Within r2SCAN+rVV10, Na₃Tl₃CaCl₈ [R3̄m] is found to have an electron occupation of the 6s subshell per thallium atom of 1.9, an occupied Tl 6s band center relative to the valence band maximum of -3.14 eV, an electron occupation of the 6p subshell per thallium atom of 0.8, an electron occupation of the 3p subshell per chlorine atom of 5.6 and an occupied Cl 3p band center relative to the valence band maximum of -1.82 eV. Within r²SCAN, K₂Hf(BO₃)₂ [R3̄m] is found to have an enthalpy of formation of -2.87 eV per atom. Within r2SCAN shifted to the HSE06 gap, Ag₂SiO₃ [P2₁2₁2₁] is found to have a calculated absorption edge offset above Eg of 0.49 eV, an energy at which direct absorption first reaches 10 per micrometre of 4.09 eV, a 589 nm absorption coefficient due to k-conserving transitions of 0.12 per μm and a η_max of an ideal 0.5 μm thick solar cell (direct transitions only) of 11.6 %. Within r²SCAN, YAg₆Ga₂ [P4/mmm] is found to have a reflectivity (450 nm) of 53 %, a reflectivity (550 nm) of 71 %, a reflectivity (633 nm) of 74 % and a reflectivity (650 nm) of 75 %. LaRuGeO [P4/nmm] was studied in r2SCAN+rVV10, where its reflectivity (450 nm) equals 31 %, its reflectivity (550 nm) equals 35 %, its reflectivity (633 nm) equals 28 % and its reflectivity (650 nm) equals 25 %. CuH₁₀C₁₀P₂O₂I [C2] was studied in r2SCAN+rVV10, where its enthalpy of formation equals -0.14 eV per atom. Within HSE, Mn₂H₂I₇ [P1] is found to have a calculated bandgap energy of 0.20 eV. Within r²SCAN, Fr₂AsOF₅ [I4mm] is found to have an enthalpy of formation of -2.52 eV per atom. Na3Er3TeS8 [R-3m] was studied in r²SCAN, where its electron effective mass equals 0.49 m₀. Pb2O3 [Cmcm] was studied in r2SCAN+rVV10, where its modulus of rigidity equals 37.2 GPa, its E-modulus equals 97.4 GPa, its Poisson's ratio ν equals 0.31, its density ρ equals 10.2 g/cm³, its hydrostatic bulk modulus equals 81.9 GPa and its elastic anisotropy index Aᵁ equals 1.9. When Pb2O3 (P21/c) is measured, the density is 10.05 g/cm³ (298 K). Within r2SCAN+rVV10, C₁₀H₁₄Cu₂N₄O₈ [P1̄] is found to have an electron effective mass of 37.00 m₀. Within r2SCAN+rVV10, Ba₃PbBi₆Se₁₃ [P2₁/m] is found to have an electron occupation of the 5p subshell per barium atom of 6.0, an occupied Ba 5p band center relative to the valence band maximum of -12.63 eV, an electron occupation of the 6s subshell per lead atom of 2.0, an occupied Pb 6s band center relative to the valence band maximum of -6.92 eV, an electron occupation of the 6p subshell per lead atom of 1.6 and an electron occupation of the 6s subshell per bismuth atom of 2.0. Hf₄V₂In₅ [P2/m] was studied in r²SCAN, where its hafnium 5d density of states at the Fermi energy per eV per hafnium atom equals 0.49, its vanadium 3d density of states at the Fermi energy per eV per vanadium atom equals 0.54, its indium 5s density of states at the Fermi energy per eV per indium atom equals 0.032 and its indium 5p density of states at the Fermi energy per eV per indium atom equals 0.22. Within r2SCAN+rVV10, C5H3NO3S [Pna21] is found to have an electron effective mass of 9.60 m₀. Within r2SCAN+U shifted to the HSE06 gap, Na₂NiCoF₈ [Cmmm] is found to have a refractive index n (λ → ∞) of 1.55, a high-frequency dielectric constant of 2.41, a 589 nm refractive index of 1.58, a long-wavelength refractive-index anisotropy of 0.175, a Δn at 589 nm of 0.195 and an Abbe number Vd of 24. Within r²SCAN, PtHg₄ [Im3̄m] is found to have a single-crystal elastic constant C11 of 103 GPa, a single-crystal elastic constant C12 of 63.2 GPa and a single-crystal elastic constant C44 of 52.1 GPa. Rb₂LiLuF₆ [Fm3̄m] was studied in r²SCAN, where its energy above the hull (EAH) equals 13 meV/atom, its cohesive energy per atom equals 4.86 eV per atom and its density ρ equals 5.11 g/cm³. Within r²SCAN, KCu₄S₃ [P4/mmm] is found to have an unscreened Drude plasma frequency ħω_p of 2.19 eV, a minimum unscreened plasma energy over polarizations of 1.14 eV, a lowest plasmon energy of 1.02 eV, an optical transparency window width ΔE above the plasmon of 0.24 eV, a solar absorptance of an opaque sample of 76 % and a light transmittance τv of a 10 nm layer of 75 %. Within r2SCAN+rVV10, Rb₃Na₂US₆ [C2/m] is found to have an average Bader charge of Rb of 0.80 e, an average Bader charge of Na of 0.86 e, an average Bader charge of U of 2.22 e and an average Bader charge of S of -1.06 e. MgTiW(PO₄)₃ [Cc] was studied in r2SCAN+U, where its magnetisation μ0M equals 0.052 T. Li₃Ni₃IO₈ [R3̄m] was studied in r2SCAN+U, where its energy above the hull (EAH) equals 55 meV/atom, its density ρ equals 4.94 g/cm³ and its DFT+SOC formation energy equals -1.337 eV per atom. Ti3AlO [Cmcm] was studied in r²SCAN, where its optical dielectric constant (real part, 633 nm) equals 3.8 and its Im(ε) at 633 nm equals 21. Within r²SCAN, YPd₂P₂ [P4/nmm] is found to have a calculated bandgap energy of 0.00 eV. Within r²SCAN, Mg14NiZn [Amm2] is found to have a reflectivity (450 nm) of 87 %, a reflectivity (550 nm) of 86 %, a reflectivity (633 nm) of 85 % and a reflectivity (650 nm) of 85 %. Within HSE, CaInP [P3m1] is found to have a calculated smallest valence-to-conduction band separation at the same k-point of 1.57 eV and a calculated Eg (with SOC) of 0.82 eV. La2AgAu4Ge3 [P-4m2] was studied in r²SCAN, where its unscreened Drude plasma frequency ħω_p equals 4.10 eV, its minimum unscreened plasma energy over polarizations equals 3.63 eV, its lowest plasmon energy equals 12.33 eV, its solar absorptance of an opaque sample equals 43 %, its light transmittance τv of a 10 nm layer equals 23 % and its width of the photon-energy range with hyperbolic dispersion equals 0.00 eV. Within r2SCAN+rVV10, CsBaPS4 [Pnma] is found to have an E(VB) − E(VB−1) of 0.00 eV. Within r²SCAN, Ti10RhSb5 [I422] is found to have an enthalpy of formation of -0.60 eV per atom. Cr₂(CN₂)₃ [R3̄c] was studied in r²SCAN, where its NV (300 K) equals 1.6e+20 cm^-3, its separation of the two highest valence bands in the VBM spin channel equals 0.00 eV and its magnitude of the VBM offset between spin channels equals 0.94 eV. Within r²SCAN, Cu₁₃SnVAs₂S₁₆ [Cc] is found to have an atomic volume of 18.0 Å³ per atom. Within r²SCAN, Mg₂NiRuGe₂ [Ibam] is found to have a single-crystal elastic constant C44 of 32.8 GPa, a single-crystal elastic constant C55 of 64.4 GPa and a single-crystal elastic constant C66 of 34.2 GPa. Within r²SCAN, Ti₃V₃Pt₂ [R32] is found to have a minimum Ti–V interatomic distance of 2.45 Å and a minimum V–Pt interatomic distance of 2.73 Å.